Within MACE-MPA-0 (machine-learned potential), Au2Cu3 (space group Immm) is found to have a minimum optical phonon frequency ω_min at the Γ point (imaginary modes negative) of 55.78 cm⁻¹.
Within PBEsol, Zn2PAt (space group I-42d) is found to have a minimum optical phonon frequency ω_min at the Γ point (imaginary modes negative) of 45.10 cm⁻¹.
PbMn2I6 (space group C2/m) was studied in SevenNet-l3i5+D3(BJ) (machine-learned potential), where its minimum optical phonon frequency ω_min at the Γ point (imaginary modes negative) equals 24.17 cm⁻¹.
TiRh₅Zn₂ intermetallic (space group I4/mmm, tetragonal) was studied in MACE-MPA-0 (machine-learned potential), where its minimum optical phonon frequency ω_min at the Γ point (imaginary modes negative) equals 111.6 cm⁻¹.
Within PBEsol, the rubidium nickel hydride Rb₂NiH₄ (space group I4/mmm, tetragonal) is found to have a minimum optical phonon frequency ω_min at the Γ point (imaginary modes negative) of 57.96 cm⁻¹, an orientationally averaged electronic relative permittivity εr,∞ of 3.041 and an orientationally averaged refractive index in the long-wavelength limit of 1.744.
Sc₆Sb₅Te (space group C2/m, monoclinic) was studied in PET-MAD-S 1.6 (machine-learned potential), where its minimum optical phonon frequency ω_min at the Γ point (imaginary modes negative) equals 53.79 cm⁻¹.
Within PBEsol, the hafnium copper germanide Hf₂CuGe₂ (space group C2/m, monoclinic) is found to have a minimum optical phonon frequency ω_min at the Γ point (imaginary modes negative) of 81.58 cm⁻¹.
Zr6C2O (space group Pnnm) was studied in SevenNet-l3i5 (machine-learned potential), where its minimum optical phonon frequency ω_min at the Γ point (imaginary modes negative) equals 68.09 cm⁻¹.
Within PBEsol, Ag₂AsS₃ (space group Imm2, orthorhombic) is found to have a minimum optical phonon frequency ω_min at the Γ point (imaginary modes negative) of 38.65 cm⁻¹.
Within MACE-MPA-0 (machine-learned potential), MgHf₃Pt₂ intermetallic (space group Pmc2₁, orthorhombic) is found to have a minimum optical phonon frequency ω_min at the Γ point (imaginary modes negative) of 47.32 cm⁻¹.
Within PBEsol, LaYRuCu intermetallic (space group F4̄3m, cubic) is found to have a minimum optical phonon frequency ω_min at the Γ point (imaginary modes negative) of 68.70 cm⁻¹.
LaZnGa3 (space group P21/m) was studied in PBEsol, where its minimum optical phonon frequency ω_min at the Γ point (imaginary modes negative) equals 54.57 cm⁻¹.
Cs₂TiClBr₅ (space group I4mm, tetragonal) was studied in PET-OMat-S+D3(BJ) (machine-learned potential), where its minimum optical phonon frequency ω_min at the Γ point (imaginary modes negative) equals 36.63 cm⁻¹.
Within PET-OMAD-S (machine-learned potential), the cadmium zinc sulfide CdZn₄S₅ (space group Imm2, orthorhombic) is found to have a minimum optical phonon frequency ω_min at the Γ point (imaginary modes negative) of 53.54 cm⁻¹.
La2CuSi (space group R3m) was studied in PBEsol, where its minimum optical phonon frequency ω_min at the Γ point (imaginary modes negative) equals 98.96 cm⁻¹.
CoPt3Se8 (space group R-3m) was studied in rVV10, where its minimum optical phonon frequency ω_min at the Γ point (imaginary modes negative) equals 77.00 cm⁻¹.
CaIrSn intermetallic (space group P6̄2m, hexagonal) was studied in PBEsol, where its minimum optical phonon frequency ω_min at the Γ point (imaginary modes negative) equals 75.95 cm⁻¹.
Within MACE-MPA-0 (machine-learned potential), the zirconium titanium vanadium nitride ZrTi₂VN₄ (space group R3̄m, rhombohedral) is found to have a minimum optical phonon frequency ω_min at the Γ point (imaginary modes negative) of 101.1 cm⁻¹.
Within SevenNet-0 (machine-learned potential), CrCo₃ intermetallic (space group I4/mmm, tetragonal) is found to have a minimum optical phonon frequency ω_min at the Γ point (imaginary modes negative) of 131.9 cm⁻¹.
the nickel boride Ni₂B (space group Fm3̄m, cubic) was studied in PBEsol, where its minimum optical phonon frequency ω_min at the Γ point (imaginary modes negative) equals 323.0 cm⁻¹.
the yttrium gold germanide Y₃Au₂Ge₄ (space group C2/m, monoclinic) was studied in PET-OMat-S (machine-learned potential), where its minimum optical phonon frequency ω_min at the Γ point (imaginary modes negative) equals 49.56 cm⁻¹.
Mg₄Pt₅Al intermetallic (space group P4/mmm, tetragonal) was studied in PET-OMAD-S (machine-learned potential), where its minimum optical phonon frequency ω_min at the Γ point (imaginary modes negative) equals 42.98 cm⁻¹.
MnFe₄PtNi₄ intermetallic (space group P4mm, tetragonal) was studied in PBEsol, where its minimum optical phonon frequency ω_min at the Γ point (imaginary modes negative) equals 61.00 cm⁻¹.
Within PET-MAD-S 1.6 (machine-learned potential), Sr4Ca3 (space group I4/mmm) (remark: doubtful: it relaxed to a cell whose proportions differ from the given one's by over 8%) is found to have a minimum optical phonon frequency ω_min at the Γ point (imaginary modes negative) of 46.80 cm⁻¹.
LaRh₂CoGa₄ intermetallic (space group R3̄m, rhombohedral) was studied in PBEsol, where its minimum optical phonon frequency ω_min at the Γ point (imaginary modes negative) equals 86.28 cm⁻¹.
Within PBEsol, VCoPtPd intermetallic (space group I4̄m2, tetragonal) (remark: doubtful) is found to have a minimum optical phonon frequency ω_min at the Γ point (imaginary modes negative) of 129.5 cm⁻¹.
BeGeSb₂ (space group I4̄2d, tetragonal) was studied in PBEsol, where its minimum optical phonon frequency ω_min at the Γ point (imaginary modes negative) equals 64.96 cm⁻¹.
Within PBEsol, Zn₂GaPN₄ (space group I4̄, tetragonal) is found to have a minimum optical phonon frequency ω_min at the Γ point (imaginary modes negative) of 169.1 cm⁻¹.
Within SevenNet-0 (machine-learned potential), MgCd3SeTe3 (space group P3m1) is found to have a minimum optical phonon frequency ω_min at the Γ point (imaginary modes negative) of 23.84 cm⁻¹.
Within PBEsol, Hf2ZrIn3 (space group Cmmm) is found to have a minimum optical phonon frequency ω_min at the Γ point (imaginary modes negative) of 105.3 cm⁻¹.
Within PBEsol, LaInAl (space group P-6m2) is found to have a minimum optical phonon frequency ω_min at the Γ point (imaginary modes negative) of 72.34 cm⁻¹.
CdGePAs (space group Cc, monoclinic) was studied in SevenNet-0 (machine-learned potential), where its minimum optical phonon frequency ω_min at the Γ point (imaginary modes negative) equals 44.06 cm⁻¹.